DFT results

According to HISS, a missing O atom with added N near the Al2O3-on-Ga-terminated-GaAs(001) interface (0.1 Å into the amorphous Al2O3 from interface 1, the upper cation-terminated (001) face of GaAs against Al2O3) (remark: one site in one model; the same calculation in HSE06 missed its lab check) has a transition level above valence band of GaAs (0/-1) of 0.16 eV.